SiCl4 on Si(100)-(2×1) with each dimer atom capped by a single Cl, coverage 0.85 per nm², intact by RPA+rSE@PBEsol//r2SCAN+rVV10 (remark: not checked against measurements) → E_ads (negative for stable adsorption) -0.28 eV
unsupported (010) nanosheet comprising 6 cationic layers of m-ZrO2 (P21/c), with 1 × (O replaced by NH) on each face per 27 Å² cell by r2SCAN+rVV10 (remark: not checked against measurements; sensitive to the arrangement of H; the k-mesh can miss a band edge) → ionisation energy I (mean of top and bottom faces) 6.38 eV, depth of the conduction band minimum below the vacuum level, averaged over both faces 3.03 eV, calculated energy gap (counting any surface states) 3.35 eV
silanol-terminated alpha-cristobalite SiO2 (101) surface, 4.9 OH nm⁻², all single silanols, etch step (*NH)3SiF + HCl(g) → (*NH)2SiClF + *NH2 (HCl breaking the Si-N back bond; NH in place of three of the site's O neighbours), 1.63 nm² cell by HSE06-D3(BJ)//r2SCAN+rVV10 (remark: not checked against measurements) → binding energy of the reactant on the surface before reaction (negative if bound) -0.50 eV, energy of reaction, separated reactants to product 0.16 eV, reaction energy ΔE = E(product) − E(separated reactants), most favorable site found -0.16 eV
InGaZnO4 (P2/m), Zn-vacancy pair (Zn_Ga–Vac_O), Ga and Zn ordered in rows, charge +1, on the O site with 2 Ga at 1.88 to 2.15 Å and 2 Zn at 1.97 Å, atom: Zn with 4 O at 1.92 to 2.13 Å, 2.2 Å from the defect by r2SCAN ΔSCF (remark: such values missed their lab check, which had only other elements) → Zn 2p core-level binding energy shift from the defect-free crystal 1.16 eV, initial-state contribution to the Zn 2p core-level shift relative to the perfect crystal 1.35 eV, core-hole screening component of the zinc 2p XPS chemical shift vs. the defect-free crystal -0.19 eV
charge-compensated wurtzite AlN with 2.08% of the cation sites and 2.08% of the N sites vacant, stress-free, Al47N47 cell, uniform polarization reversal through the layered hexagonal structure by r2SCAN+rVV10 (remark: this method missed its lab check; real films switch at far lower fields) → intrinsic coercive field from the maximum slope of the switching path, forward 27.9 MV/cm, intrinsic coercive field from the maximum slope of the switching path, backward 27.9 MV/cm
redox pair [Fe(CN)2(H2O)4]⁺/[Fe(CN)2(H2O)4]⁰ (aqueous, n = 1), ligand, in any protonation state: cyanide by ωB97M-V/C-PCM//B3LYP-D4 with no outer waters and a literature proton hydration energy (remark: the same calculation in ωB97M-V/SMD missed its lab check) → standard reduction potential E° versus the standard hydrogen electrode 1.79 V
pristine molybdenum (110) substrate, surface Mo atom (bonded to 10 Mo, and to Si and C of the adsorbate; 0.1 Å above the adsorbate-free surface's top heavy atom) beside the adsorbed product of the step SiMe3* → SiMe2* + Me* (earlier: SiMe3(NMe2) dissociates at its bond to NMe2), coverage 0.89 per nm² by r2SCAN ΔSCF on r2SCAN+rVV10 geometries (remark: its lab check passed, but had no case like this; the product may have lower forms) → molybdenum 3d5/2 electron binding energy below the Fermi level after calibration against a single experimental peak 227.75 eV, Mo 3d5/2 CLS relative to the substrate component -0.15 eV, initial-state contribution to the Mo 3d5/2 core-level shift relative to the substrate peak -0.02 eV, core-hole screening contribution to the Mo 3d5/2 BE shift relative to the substrate signal -0.13 eV
polar orthorhombic HfO2 (Pca2_1), Lu dopant on a Hf site (Lu_Hf), in its lowest form at each charge by HSE06 (remark: not checked against measurements) → lowest principal elastic dipole moment at charge -1 and E_F = E_v (positive sign: defect expands the lattice) 4.8 eV, middle eigenvalue of the elastic dipole tensor, charge state -1, E_F at the valence band maximum (positive for lattice expansion) 7.8 eV, highest principal component of the elastic dipole tensor, P_max (charge state -1, Fermi level at the valence band maximum, positive for expansion of the host) 10.4 eV
Cl-passivated Ge(001)-(2×1), reaction GeH4(g) + Cl* → H* + GeH3Cl(g) (exchange with a surface group; the two bonds swap partners) at a surface Ge atom, 2.56 nm² cell by r2SCAN+rVV10 → transition-state interatomic distance of the H–Ge bond made in the reaction 1.64 angstrom, transition-state interatomic distance of the Ge–Cl bond made in the reaction 2.70 angstrom, TS bond length of the H–Ge bond that is cleaved 1.81 angstrom, TS bond length of the Ge–Cl bond that is cleaved 2.84 angstrom, lower bound on the magnitude of the imaginary frequency at the transition state 198 cm^-1
elementary step CH3NH* + * → CH2NH* + H* on Mo5Si3(110) with Si termination by harmonic transition-state theory on RPBE//rev-vdW-DF2 → decadic logarithm of the forward rate coefficient in s⁻¹ at 200 °C -4.3, decadic logarithm of the forward rate coefficient in s⁻¹ at 300 °C -1.3, decadic logarithm of the forward rate coefficient in s⁻¹ at 400 °C 0.9, log10 of the reverse rate constant in s⁻¹ at 300 °C, per site at unit coverages 0.6
beta-Ga2O3 (C2/m), Mg dopant on a Ga site (Mg_Ga), charge 0, spin 1/2, on the Ga site with 6 O at a mean 2.00 Å, about C1 symmetry, nucleus: O with 2 Ga at 1.81 to 1.82 Å and 1 Mg at 1.98 Å, 2.86 Å from the atom with the most spin by DD-PBE0 on HSE06 geometries → a_iso(¹⁷O) -6.19 MHz, anisotropic ¹⁷O hyperfine coupling constant b (A∥ = a + 2b) -5.42 MHz, ¹⁷O quadrupolar coupling constant C_Q 5.51 MHz, spin-up minus spin-down electron count in the atom's Voronoi cell 0.029 electrons
Au atom inserted into amorphous As2Se3, charge 0, mean over cells' lowest sites by r2SCAN+rVV10 on r2SCAN geometries (remark: not checked against measurements; a learned potential made the glass; the guest binds to a flaw of the glass in some cells; charge or spin leaves the guest in some cells) → solution energy referenced to bulk Au 0.49 eV, dissolution energy with respect to a free Au atom -3.33 eV
Ir(C5H7O2)3 adsorbed on Si-modified Ir(111) (15.5 Si adatoms per nm²), 1.61 nm² cell, acac: acetylacetonate by r2SCAN+rVV10//rev-vdW-DF2 (remark: the same calculation in rev-vdW-DF2 missed its lab check on clean surfaces) → adsorption energy (negative values indicate binding) -0.79 eV
the reaction cyclo[C(CH)CHCHCHCH]* + O* → cyclo[C(C)CHCHCHCH]* + OH* on Ru(0001) by optB88-vdW//rev-vdW-DF2 (remark: the same calculation in rev-vdW-DF2 missed its lab check) → E_act vs. separately adsorbed reactants 1.51 eV
Ni (Fm-3m), F interstitial defect (F_i), ferromagnetic, most stable site, F next to 4 Ni, F taken from F2 gas by RPBE (remark: not checked against measurements) → energy of solution ΔE_sol (ZPE not included) 1.66 eV, ZPE-corrected solution energy 1.71 eV
CH3C(CH)O adsorbed on Co(0001) by r2SCAN+rVV10//rev-vdW-DF2 (remark: the same calculation in rev-vdW-DF2 missed its lab check) → E_form (ref. CH4(g), H2O(g), H2(g)) 2.64 eV
amorphous In-Ga-Zn oxide (In:Ga:Zn = 10:1:1), Ga atom (bonded to 4 O; 3.53 Å from the defect) at an O vacancy holding one H (charge +1; as H on metal; the missing O was bonded to 2 In, 1 Ga and 1 Zn; nearest metals In at 2.1 Å, Zn at 2.2 Å, In at 2.2 Å, Ga at 2.4 Å and In at 3.6 Å) by r²SCAN (remark: not checked against measurements; a learned potential made the glass; without the cell's charged background, about 0.2 eV higher per unit of positive charge; with the core hole its sign may differ) → initial-state Ga 1s core-level shift (CLS) from the mean Ga binding energy in the defect-free film -0.07 eV, initial-state Ga 1s core-level shift (CLS) from the same atom's binding energy in the pristine structure 0.05 eV
5-atom Ti cluster on a free-standing MoS2 monolayer with 1/16 of the top-layer S atoms removed, lowest form found, unreacted with the surface by r2SCAN+rVV10 (remark: this method missed its lab check; rests on an intact structure that is metastable against reacting with the surface; the flat form isn't level) → E/atom above the bulk metal 1.02 eV, E_bind per atom, free-atom reference (positive = stable) 3.86 eV
Cu (Fm-3m), Cl_Cu–S_Cu defect pair, 108-site supercell, 3.03 Å apart, on lattice sites 2.53 Å apart, sharing no host neighbours by r²SCAN → change in total relaxation volume on association of the two defects 0.5 Å3, largest shift in position of any host atom 0.11 angstrom, QTAIM atomic charge q(Cl) -0.61 e, shortest Cl-Cu interatomic distance 2.43 angstrom, off-center displacement of Cl 0.21 angstrom, QTAIM atomic charge q(S) -0.75 e
bimolecular gas-phase exchange WOF4 + AlCl3 → WOClF3 + AlCl2F by CCSD(T)//ωB97X-D3(BJ) (remark: not checked against measurements) → reaction enthalpy ΔH_r (298 K) -2.6 kJ mol⁻¹
a-InZnO (In:Zn = 2:1), Zn atom (neighbours O at 1.91, 1.94, 1.99 and 2.12 Å; nearest metal Zn at 3.03 Å), defect-free, quenched sample 1 by r²SCAN (remark: not checked against measurements; a learned potential made the glass) → initial-state Zn 1s core-level shift (CLS) from the mean Zn binding energy in the defect-free film -0.02 eV